DFT results

Within DFT (PBEsol), the (110) surface of Zr3Pd5 [P4/mmm] (12.2 Å film) is found to have a work function Φ of 4.12 eV. HfTi4MoN6 [C2/m] was studied in PET-OMat-S (machine-learned potential), where its formation energy equals -1.53 eV per atom. Rh substituting for Sn in ilmenite CdSnO3 [R-3] (1 in 8) was studied in HSE06 hybrid DFT (remark: doubtful), where its computed maximum gap around the Fermi energy equals 1.794 eV. When undoped CdSnO3 (ilmenite, R-3) is measured, the band gap is 3.07 eV. A neutral missing Si atom in Pt2Ni2GeSi [P4mm] (24-atom supercell) was studied in HSE06 hybrid DFT, where its N(E) within ~0.4 eV of EF equals 0.292 states/eV per atom. Within HSE06 hybrid DFT, Nb2W3Mo4 [P-3m1] is found to have a computed Eg of 0.00 eV. Within PET-MAD-S 1.6 (machine-learned potential), a neutral missing Zn atom in Tl2ZnI4 [P2_1] (28 atoms per supercell, pure elements as reference) is found to have an energy of formation of 3.26 eV. Within DFT (PBEsol), Cr2Al3 [P4_132] is found to have a N(E) within ~0.4 eV of EF of 0.796 states/eV per atom, a GH of 70.39 GPa, a modulus of elasticity (Hill average) of 183.8 GPa, an elastic stiffness constant C11 of 240.1 GPa, an elastic stiffness constant C12 of 116.7 GPa and an elastic stiffness constant C44 of 76.85 GPa. Within HSE06+D3, In2Te3 [C2/m] is found to have an average layer spacing d_avg of 7.598 Å.